Calculated properties

orthorhombic Fe3Ni2(001) surface (Immm), 20.0 Å thick by DFT (PBE) -> average nearest-neighbour interatomic distance 2.458 Å, distance between the top and bottom atomic planes of the slab 18.56 Å, minimum interatomic distance 2.416 Å
Mg4PdZn (C2/m), (100) surface, 20.2 Å film by DFT (PBE) -> average nearest-neighbour interatomic distance 2.767 Å, distance between the top and bottom atomic planes of the slab 18.18 Å, minimum interatomic distance 2.735 Å
rhombohedral Mg2SSe(11-20) surface (R-3m), 5.6 Å thick by DFT (PBEsol) -> average nearest-neighbour interatomic distance 2.580 Å, distance between the top and bottom atomic planes of the slab 3.954 Å, minimum interatomic distance 2.489 Å
rhombohedral dicalcium nitride(11-20) surface (R-3m), 7.2 Å thick by DFT (PBE) -> average nearest-neighbour interatomic distance 2.241 Å, distance between the top and bottom atomic planes of the slab 5.423 Å, minimum interatomic distance 2.193 Å
tetragonal lead monoxide (P4/nmm), 2D form, number of layers: 4 by rVV10 -> average nearest-neighbour interatomic distance 2.362 Å, thickness d from the bottommost to the topmost atom 17.52 Å, mean interlayer distance 5.036 Å
BAlN2, (11-20) surface slab, roughly 9 angstroms thick, using the ordered phase's crystallographic axes, outermost aluminum atoms replaced by indium by DFT (PBEsol) -> average nearest-neighbour interatomic distance 1.615 Å, thickness d from the bottommost to the topmost atom 7.885 Å, dNN between a substituted site and the rest of the film 2.088 Å
TaNb2CN2 (Immm), (001) surface, 4.7 Å film by DFT (PBE) -> average nearest-neighbour interatomic distance 2.145 Å, distance between the top and bottom atomic planes of the slab 3.032 Å, minimum interatomic distance 2.107 Å
MnFeNi2 (I-4m2), (100) surface, 7.1 Å film by DFT (PBE) -> average nearest-neighbour interatomic distance 2.455 Å, distance between the top and bottom atomic planes of the slab 5.570 Å, minimum interatomic distance 2.414 Å
tetragonal Si3C2Ge(100) surface (I-4m2), 9.7 Å thick by DFT (r2SCAN) -> average nearest-neighbour interatomic distance 1.951 Å, distance between the top and bottom atomic planes of the slab 9.505 Å, minimum interatomic distance 1.808 Å
Heusler LiPd2Ge (Fm-3m), (110) surface, 8.5 Å film by DFT (r2SCAN) -> average nearest-neighbour interatomic distance 2.533 Å, distance between the top and bottom atomic planes of the slab 7.098 Å, minimum interatomic distance 2.475 Å
orthorhombic HfWO4(100) surface (Pmn21), 9.1 Å thick by DFT (PBE) -> average nearest-neighbour interatomic distance 1.961 Å, distance between the top and bottom atomic planes of the slab 8.085 Å, minimum interatomic distance 1.903 Å
trigonal HgZnSSe(11-20) surface (P3m1), 8.0 Å thick by DFT (PBEsol) -> average nearest-neighbour interatomic distance 2.382 Å, distance between the top and bottom atomic planes of the slab 6.977 Å, minimum interatomic distance 2.267 Å
trigonal In3P2Sb(11-20) surface (P3m1), 6.5 Å thick by DFT (PBEsol) -> average nearest-neighbour interatomic distance 2.581 Å, distance between the top and bottom atomic planes of the slab 5.264 Å, minimum interatomic distance 2.513 Å
tetragonal AgCuAl2(110) surface (P4mm), 7.9 Å thick by DFT (PBEsol) -> average nearest-neighbour interatomic distance 2.616 Å, distance between the top and bottom atomic planes of the slab 6.228 Å, minimum interatomic distance 2.434 Å
orthorhombic PtNiSi2(100) surface (Pmn21), 7.0 Å thick by DFT (LDA) -> average nearest-neighbour interatomic distance 2.288 Å, distance between the top and bottom atomic planes of the slab 5.261 Å, minimum interatomic distance 2.214 Å
tetragonal LiLaVO4(100) surface (P4/nmm), 3.8 Å thick by DFT (PBE) -> average nearest-neighbour interatomic distance 1.929 Å, distance between the top and bottom atomic planes of the slab 4.206 Å, minimum interatomic distance 1.757 Å
monoclinic ZrTiSe3Te (Pm), 2D form, number of layers: 2 by PBE+D3(BJ) -> average nearest-neighbour interatomic distance 2.621 Å, thickness d from the bottommost to the topmost atom 9.725 Å, mean interlayer distance 6.211 Å
rhombohedral MnBi2Se2Te2 (R3m), 2D form, 1-layer-thick film by PBE+D3(BJ) -> average nearest-neighbour interatomic distance 2.865 Å, thickness d from the bottommost to the topmost atom 10.46 Å, unit cell dimension a 4.146 Å
rhombohedral SnBiSbTe4 (R3m), 2D form, 1-layer-thick film by rev-vdW-DF2 -> average nearest-neighbour interatomic distance 3.092 Å, thickness d from the bottommost to the topmost atom 11.24 Å, unit cell dimension a 4.374 Å
monoclinic AuCuAl2(001) surface (P21/m), 18.9 Å thick by DFT (PBEsol) -> average nearest-neighbour interatomic distance 2.493 Å, distance between the top and bottom atomic planes of the slab 18.05 Å, minimum interatomic distance 2.393 Å
orthorhombic Ga2AsCl(100) surface (Pmn21), 8.0 Å thick by DFT (PBEsol) -> average nearest-neighbour interatomic distance 2.406 Å, distance between the top and bottom atomic planes of the slab 6.924 Å, minimum interatomic distance 2.335 Å
wurtzite cadmium(II) sulfide(10-10) surface (P63mc), 10.7 Å thick by DFT (r2SCAN) -> average nearest-neighbour interatomic distance 2.485 Å, distance between the top and bottom atomic planes of the slab 8.819 Å, minimum interatomic distance 2.416 Å
niobium metal, (001) surface slab, around 10 angstroms thick, outermost niobium swapped out for titanium by DFT (PBEsol) -> average nearest-neighbour interatomic distance 2.764 Å, thickness d from the bottommost to the topmost atom 7.828 Å, dNN between a substituted site and the rest of the film 2.737 Å
NiAs-type PtSb(10-10) surface (P63/mmc), 7.3 Å thick by DFT (PBE) -> average nearest-neighbour interatomic distance 2.732 Å, distance between the top and bottom atomic planes of the slab 5.785 Å, minimum interatomic distance 2.714 Å
monoclinic CoNiGeSi(100) surface (P21), 13.7 Å thick by DFT (PBE) -> average nearest-neighbour interatomic distance 2.337 Å, distance between the top and bottom atomic planes of the slab 12.53 Å, minimum interatomic distance 2.284 Å
cubic Na2CdPb(110) surface (F-43m), 5.3 Å thick by DFT (PBE) -> average nearest-neighbour interatomic distance 3.108 Å, distance between the top and bottom atomic planes of the slab 3.329 Å, minimum interatomic distance 2.999 Å
rhombohedral Sc2F3Br3 (R3), 2D form, number of layers: 2 by PBE+D3(BJ) -> average nearest-neighbour interatomic distance 2.284 Å, thickness d from the bottommost to the topmost atom 8.266 Å, mean interlayer distance 5.643 Å
β-lithium sulphate(100) surface (P21/c), 8.1 Å thick by DFT (PBE) -> average nearest-neighbour interatomic distance 1.614 Å, distance between the top and bottom atomic planes of the slab 6.485 Å, minimum interatomic distance 1.475 Å
tetragonal CuSn3O4 (I4mm), 2D form, number of layers: 2 by rev-vdW-DF2 -> average nearest-neighbour interatomic distance 2.059 Å, thickness d from the bottommost to the topmost atom 7.236 Å, mean interlayer distance 4.829 Å
TaAsP (C2/m), (100) surface, 15.9 Å film by DFT (PBEsol) -> average nearest-neighbour interatomic distance 2.540 Å, distance between the top and bottom atomic planes of the slab 14.27 Å, minimum interatomic distance 2.414 Å
tetragonal SrSnP(001) surface (P4/nmm), 8.9 Å thick by DFT (r2SCAN) -> average nearest-neighbour interatomic distance 2.634 Å, distance between the top and bottom atomic planes of the slab 7.869 Å, minimum interatomic distance 2.429 Å
orthorhombic magnesium orthostannate(010) surface (Pbam), 9.8 Å thick by DFT (PBEsol) -> average nearest-neighbour interatomic distance 1.974 Å, distance between the top and bottom atomic planes of the slab 8.194 Å, minimum interatomic distance 1.869 Å